Computed values

crystal; case; method; result
Si(111) with a single hydrogen atom chemisorbed on each first-layer silicon atom; etch step (*Si)GeH2F + HCl(g) → *SiH + GeH2ClF(g) (HCl breaking the last Ge-Si back bond), 1.15 nm² cell; r2SCAN+rVV10; "Δμ_⊥ per cell (initial surface → TS, outward positive) -0.06 e Å; Hirshfeld charge on the reacting Si atom at the transition state 0.05 e; Hirshfeld charge on the reacting Ge atom at the transition state 0.38 e; Hirshfeld charge on the reacting Cl atom at the transition state -0.21 e; Hirshfeld charge on the reacting H atom at the transition state -0.01 e; change in outward dipole moment per cell after the reaction step and removal of any gaseous product, relative to the surface before the step 0.12 e Å"
α-cristobalite SiO2(101) surface with 4.9 single silanols/nm²; "etch step (*O)SiF3 + CF2(g) → SiF3-CF2-*O (CF2 inserting into the Si-O back bond; once the site has reacted with 2 HF), 1.63 nm² cell"; r2SCAN+rVV10; change in surface-normal dipole per cell with products adsorbed vs. the pre-reaction surface (outward positive) 0.14 e Å